InZrSeS in #160; optB88-vdW; lowest optical-branch frequency at the BZ center (negative for an imaginary mode): 17.83 cm-1